| Compound | Symmetry | Case | Functional | Remark | Result |
|---|---|---|---|---|---|
| β-trisilicon tetranitride | P6₃/m | Rh_Si, total spin moment of 3 μB in the -2 charge state and 2 μB in the -3 charge state, with a metastable structure in the -3 charge state | r2SCAN + one-dimensional multiphonon theory with HSE06 coupling | a lower electronic state was found; one charge is never the lowest (negative U); one vibration describes it poorly; the repulsion is overstated; such values missed their lab check badly, and real capture can be far faster | direct non-radiative multiphonon capture cross-section for electrons at 300 K, defect initially in charge state -2 1.4e-20 cm² |
| gallium mononitride | - | Ge_N, total spin moment of 1 μB in the +4 charge state and 2 μB in the +3 charge state, with a metastable structure in the +4 charge state | DD-r2SCAN + one-dimensional multiphonon theory with HSE06 coupling | it has rearranged away from the named sites; one charge is never the lowest (negative U); the same atoms are lower as another defect; the spin is unsure; one vibration describes it poorly; the repulsion is overstated; such values missed their lab check badly, and real capture can be far faster | direct nonradiative multiphonon hole capture cross section at T = 300 K, initial charge state +3 4.2e-22 cm² |
| A-type lanthanum(III) oxide | - | Zn_La, N↑ − N↓ equivalent to 1 μB at q = -2 and 0 μB at q = -3 | DD-r2SCAN + one-dimensional multiphonon theory with HSE06 coupling | one charge is never the lowest (negative U); other routes probably dominate; such values missed their lab check badly, and real capture can be far faster | direct non-radiative multiphonon capture cross-section for electrons at 300 K, defect initially in charge state -2 3.9e-20 cm² |
| indium gallium zinc oxide | P2/m | nearest-neighbor Hᵢ–Oᵢ pair, ordered cations, spin moment of 1 μB in the 0 charge state and 0 μB in the -1 charge state | r2SCAN + one-dimensional multiphonon theory with HSE06 coupling | one charge is never the lowest (negative U); such values missed their lab check badly, and real capture can be far faster | direct non-radiative multiphonon capture cross-section for electrons at 300 K, defect initially in charge state 0 3.8e-15 cm² |
| elemental silicon | - | nearest-neighbor Ag_Si–Hᵢ pair, N↑ − N↓ equivalent to 1 μB at q = +1 and 2 μB at q = 0 | HISS + one-dimensional multiphonon theory with HSE06 coupling | the spin is unsure; from an extrapolated curve; such values missed their lab check badly, and real capture can be far faster | direct nonradiative multiphonon hole capture cross section at T = 300 K, initial charge state 0 5.6e-15 cm² |
| 4H-carborundum | - | Wᵢ, N↑ − N↓ equivalent to 1 μB at q = +1 and 0 μB at q = 0 | DD-r2SCAN + one-dimensional multiphonon theory with HSE06 coupling | other routes probably dominate; such values missed their lab check badly, and real capture can be far faster | direct non-radiative multiphonon capture cross-section for electrons at 300 K, defect initially in charge state +1 1.2e-19 cm² |
| monoclinic hafnium dioxide | P2₁/c | Hᵢ, N↑ − N↓ equivalent to 1 μB at q = 0 and 0 μB at q = -1 | HSE06 + one-dimensional multiphonon theory | one charge is never the lowest (negative U); depends on where the coupling is taken; such values missed their lab check badly, and real capture can be far faster | direct non-radiative multiphonon capture cross-section for electrons at 300 K, defect initially in charge state 0 3.5e-17 cm²; direct non-radiative multiphonon capture cross-section for electrons at 150 K, defect initially in charge state 0 1.3e-17 cm²; direct non-radiative multiphonon capture cross-section for electrons at 450 K, defect initially in charge state 0 8.1e-17 cm²; nonradiative electron capture coefficient at 300 K, direct multiphonon emission, for a center initially in charge state 0 3.3e-10 cm³/s; local Arrhenius activation energy of the electron-capture cross-section σn at about 300 K, trap charge 0 before capture 0.05 eV |
| low quartz (silicon(IV) oxide) | - | As_Si, N↑ − N↓ equivalent to 1 μB at q = 0 and 0 μB at q = -1 | HSE06 + one-dimensional multiphonon theory | one charge is never the lowest (negative U); other routes probably dominate; such values missed their lab check badly, and real capture can be far faster | direct nonradiative multiphonon hole capture cross section at T = 300 K, initial charge state -1 4e-24 cm²; direct nonradiative multiphonon hole capture cross section at T = 150 K, initial charge state -1 1.1e-24 cm²; direct nonradiative multiphonon hole capture cross section at T = 450 K, initial charge state -1 2.7e-23 cm²; Cp (300 K, direct multiphonon capture, defect charge q = -1 before capture) 2.3e-17 cm³/s; activation energy of the hole capture cross section near 300 K for charge state -1 0.09 eV |